[HSE06 on r²SCAN geometries] amorphous In-Ga-Zn oxide (In:Ga:Zn = 3:1:2), In atom (neighbours O at 2.10, 2.15, 2.17, 2.20, 2.21 and 2.21 Å; nearest metal Zn at 2.93 Å; 4.2 Å from the defect) at interstitial H (charge 0; as H on metal; nearest metals Zn at 1.7 Å, In at 2.6 Å, In at 2.7 Å, Zn at 3.0 Å and Ga at 3.0 Å) (remark: a learned potential made the glass; the structure isn't a minimum in HSE06; this method's Ga and In couplings were 30 to 70% too small in two measured radicals; the isotropic part lacks core polarization; this form is never the stable one in HSE06): ¹¹⁵In hyperfine tensor average (A_xx + A_yy + A_zz)/3 = 15.6 MHz, ¹¹⁵In hyperfine coupling tensor principal component (smallest in magnitude) = 12.5 MHz, ¹¹⁵In hyperfine coupling tensor principal component (intermediate in magnitude) = 13.1 MHz, largest-magnitude principal value of the ¹¹⁵In hyperfine tensor = 21.2 MHz
[harmonic transition-state theory on RPBE//rev-vdW-DF2] dissociation of adsorbed CH3CCHCCH2 into adsorbed CH3CCHCCH and H on the Al/Co-terminated CoAl(110) surface: log10(k_1/s⁻¹), forward step, T = 200 °C = 11.4, log10(k_1/s⁻¹), forward step, T = 300 °C = 11.7, log10(k_1/s⁻¹), forward step, T = 400 °C = 12.0, log10 of the reverse reaction rate per site in s⁻¹ at unit coverages and 300 °C = 5.3
[HSE06 on r²SCAN geometries] amorphous In-Ga-Zn-O (In:Ga:Zn = 1:1:4), Zn atom (bonded to 3 O and 1 H; to 4 O without the defect; 1.73 Å from the defect) at an O vacancy holding two H (charge 0; as two H on metals; the missing O was bonded to 1 Ga and 2 Zn; nearest metals Zn at 1.8 Å, Zn at 1.9 Å, Ga at 2.4 Å, Zn at 3.3 Å and Ga at 3.3 Å) (remark: such values missed their lab check; a learned potential made the glass): ⁶⁷Zn quadrupolar coupling constant C_Q = -16.2 MHz
[HSE06-D3//r²SCAN+rVV10] benzotriazole adsorbed on amorphous HfO2 with 6.7 OH per nm², molecularly adsorbed at 0.84 per nm² (remark: not checked against measurements; one small patch, and a learned potential made the glass): ΔE_ads (negative means binding) = -1.65 eV
[GGA-PBEsol] TaC (amorphous), formed by rapid cooling of the melt (remark: some light atoms bonded to each other; a learned potential made the glass): electronic density of states at the Fermi energy = 0.35 states/(eV atom), energy above the Fm-3m crystal = 0.608 eV/atom
[ωB97M-V/SMD//B3LYP-D4 with no outer waters and a literature proton hydration energy] formation of neutral [VO(OH)2(H2O)2] plus H2O and H⁺ from the [VO(OH)(H2O)4]⁺ cation in water (remark: this method missed its lab check; the method's mean absolute error on like measurements is 4.1 log units): ionisation constant pKa at 25 °C = 0.5, Δ_rG° at 25 °C = 2.9 kJ/mol
[transition-state theory on optB88-vdW//r²SCAN+rVV10] a-Si2N2O with NH2, OH and NH surface densities of 1.7, 3.4 and 3.4 nm⁻², butanethiol adsorbed, in-plane cell area 1.18 nm² (remark: not checked against measurements; one patch of a glass that a learned potential made; the slab has a lower form): Arrhenius E_des for intact molecular desorption at 250 °C = 0.75 eV, log10 of the rate constant for non-dissociative desorption in s⁻¹ at 150 °C = 8.1, log10 of the rate constant for non-dissociative desorption in s⁻¹ at 250 °C = 9.8, log10 of the rate constant for non-dissociative desorption in s⁻¹ at 350 °C = 11.0, log10 of the rate constant for non-dissociative desorption in s⁻¹ at 450 °C = 11.8
[optB88-vdW//rev-vdW-DF2] the reaction Ir(CH2CHCHCH2)(Cp)* + O* → Ir(CH2CHCCH2)(Cp)* + OH* on Ir(111) (remark: this method puts whole depositions too far uphill): surface reaction energy ΔE, each adsorbate in its own cell = -2.77 eV
[ωB97M-V/C-PCM//B3LYP-D4] the aqueous cleavage of the Si-Si bond of Si(SiH3)(OH)F-SiH3 (a cluster model of silicon) by F⁻, 3 further explicit waters, etchant at 1 mol/L, associative path (remark: this method missed its lab check): Gibbs energy of activation at 25 °C taken as the largest increase from the reactants or any preceding minimum = 38.1 kJ/mol, log10 of the per-bond transition state theory rate in s⁻¹ at 25 °C in 1 M etchant = 6.1
[r²SCAN+rVV10//rev-vdW-DF2] CN* adlayer on Ni–Si-terminated NiSi(010) (cell axes b < a < c), slab cell with a surface area of 1.16 nm² (remark: not checked against measurements): adlayer formation energy per adsorbate at 0.9 nm⁻², from CH4(g), NH3(g) and H2(g) = 2.22 eV, adlayer formation energy per adsorbate at 5.2 nm⁻², from CH4(g), NH3(g) and H2(g) = 2.28 eV, adlayer formation energy per adsorbate at 6.9 nm⁻², from CH4(g), NH3(g) and H2(g) = 2.46 eV, adlayer formation energy per adsorbate at 7.8 nm⁻², from CH4(g), NH3(g) and H2(g) = 2.64 eV
[transition-state theory on rev-vdW-DF2//r²SCAN+rVV10] non-crystalline SiO2 with 4.1 surface OH groups per square nanometer, reaction [C2H2O2]H* + RuO4 → [C2H2O2]ORuO2(OH)* at a full inhibitor layer of acetic acid (bound by AcOH + OH* → C2H3O2* + H2O; 3.4 per nm²), less one molecule per cell,, 1.45 nm² surface unit cell, gas-phase pressure of 10 Pa (remark: not checked against measurements; one patch of a glass that a learned potential made; the slab has a lower form; with estimated vibrations): log10 of the net rate per site in s⁻¹ at 150 °C, for this reaction in the absence of competing ones = -10.6, log10 of the net rate per site in s⁻¹ at 250 °C, for this reaction in the absence of competing ones = -8.6, log10 of the net rate per site in s⁻¹ at 350 °C, for this reaction in the absence of competing ones = -7.3
[HSE06 on r²SCAN+rVV10 geometries] polar orthorhombic (Pca21) HfO2 with Ti on 6.25% of the cation sites, (001) film at -3% biaxial strain, one quasi-random Hf30Ti2O64 cell, uniform polarization reversal with oxygen crossing the cation planes, through Pbcm (remark: not checked against measurements): barrier height for polarization switching = 122.6 meV per formula unit
[r²SCAN-D4/SMD//B3LYP-D4] Ge(GeH3)3-H + HO2⁻ reaction (aqueous Ge–H oxidation, Ge cluster model), oxidation in a single elementary step, 1 molar etchant, 3 more waters included explicitly (remark: this method missed its lab check; ωB97M-V's barriers for Ge and SiGe are far above those from measured etch rates): Gibbs energy of activation at 25 °C taken as the largest increase from the reactants or any preceding minimum = 68.6 kJ/mol, log10 of the per-bond transition state theory rate in s⁻¹ at 25 °C in 1 M etchant = 0.8
[scalar-relativistic r²SCAN] free pair of neutral argon and molybdenum atoms, lowest-energy electronic state found: ΔE from the lowest to the next-lowest electronic configuration found at R = 0.7 Å = 0.76 eV, ΔE from the lowest to the next-lowest electronic configuration found at R = 0.8 Å = 0.58 eV, ΔE from the lowest to the next-lowest electronic configuration found at R = 1.1 Å = 0.40 eV, ΔE from the lowest to the next-lowest electronic configuration found at R = 1.2 Å = 0.11 eV, ΔE from the lowest to the next-lowest electronic configuration found at R = 1.3 Å = 0.35 eV, ΔE from the lowest to the next-lowest electronic configuration found at R = 1.4 Å = 0.79 eV
[LAK on r²SCAN geometries] In-Ga-O in the amorphous phase (In:Ga at. ratio 1:5), Ga atom (bonded to 5 O; 3.75 Å from the defect) at an O vacancy (charge +2; the missing O was bonded to 1 In and 3 Ga; nearest metals In at 2.0 Å, Ga at 2.2 Å, Ga at 2.4 Å, Ga at 2.8 Å and Ga at 3.3 Å) (remark: such values missed their lab check; a learned potential made the glass; includes a lasting rearrangement of the glass): quadrupole interaction constant C_Q of the ⁷¹Ga nucleus = -21.9 MHz
[r²SCAN] S substituting for Cu at the coincidence interface of Al-terminated θ-CuAl2(001) with O-terminated α-quartz SiO2(0001), most stable site, one solute atom per 1.08 nm², matched at 3:5 surface cells, rotated by 15°, SiO2 strained by 3.5% and -0.4% (remark: an idealized interface, with no sites tried inside the SiO2; the partner has distorted): d_min(S-Al) at the S solute = 2.25 Å, d_min(S-O) at the S solute = 2.99 Å, Bader partial charge of the S impurity atom = -1.65 e, site volume of the S solute from Voronoi tessellation = 19.5 Å³
[ωB97X-D3(BJ)] gaseous PtH2, name: platinum dihydride: distance from the platinum centre to a ligand hydrogen atom = 1.512 Å, hydrogen–platinum–hydrogen angle = 85 degrees
[DD-PBE0 on HSE06 geometries] hexagonal La2O3 (space group P-3m1), Al on La's site, charge +1, spin 1/2, about Cs symmetry, nucleus: La with 7 O at 2.32 to 2.67 Å, 2.67 Å from the atom with the most spin (remark: the isotropic part lacks core polarization): isotropic part of the ¹³⁹La hyperfine tensor = -1.37 MHz, anisotropic ¹³⁹La hyperfine coupling constant b (A∥ = a + 2b) = 27.8 MHz
[r²SCAN with HSE06 band edges] monoclinic WO3 (space group P2_1/c, #14), substitutional gallium on the tungsten site (remark: a charge may not be stable; the host's gap is unsure; the carriers probably lie mostly on the host's atoms): (+/2+) CTL above the VBM = 1.31 eV, (+/2+) CTL below the CBM = 1.80 eV, (0/+) CTL above the VBM = 1.40 eV, (0/+) CTL below the CBM = 1.71 eV
[scalar-relativistic MP2] free pair of neutral krypton and tellurium atoms, collision: head-on, energy: CM frame, electronic state: lowest found (remark: not checked against measurements): turning-point distance for a collision energy of 1 eV = 2.680 Å, turning-point distance for a collision energy of 3 eV = 2.170 Å, turning-point distance for a collision energy of 10 eV = 1.837 Å, turning-point distance for a collision energy of 30 eV = 1.547 Å, turning-point distance for a collision energy of 100 eV = 1.223 Å, turning-point distance for a collision energy of 300 eV = 0.943 Å
[LAK on r²SCAN geometries] a-InGaZnO4 at a low density of 5.53 g/cm³, In atom (neighbours O at 2.06, 2.13, 2.14, 2.19 and 2.22 Å; nearest metal Ga at 3.00 Å; 3.96 Å from the defect) at an O vacancy (charge +2; the missing O was bonded to 3 In and 1 Ga; nearest metals In at 1.7 Å, Ga at 2.5 Å, In at 2.5 Å, In at 2.6 Å and Zn at 3.0 Å) (remark: such values missed their lab check, which had only other elements; a learned potential made the glass; includes a lasting rearrangement of the glass): nuclear quadrupole interaction constant C_Q(¹¹⁵In) = -231 MHz, electric-field-gradient (EFG) asymmetry η = 0.46
[HSE06 on r²SCAN geometries] amorphous In-Ga-Zn-O (In:Ga:Zn = 1:1:2), O atom (bonded to 2 In and 1 Ga at 1.84 to 2.22 Å), pristine, quenched model 4 (remark: such values missed their lab check; a learned potential made the glass): ¹⁷O NMR quadrupolar coupling parameter C_Q = 4.36 MHz
[CCSD(T)//ωB97X-D3(BJ)] gaseous RuOF4, name: tetrafluorooxoruthenium (remark: not checked against measurements; a large triples correction): IE_v = 12.04 eV, adiabatic IE = 11.93 eV
[optB88-vdW//rev-vdW-DF2] SiBr2* dissociation into SiBr* and Br* on the Si-terminated C49-TiSi2(021) surface (a < c < b) (remark: the same calculation in rev-vdW-DF2 missed its lab check; the surface itself rearranges): activation barrier relative to the adsorbed reactant = 0.21 eV, saddle-point energy with respect to the gaseous reactant = -1.92 eV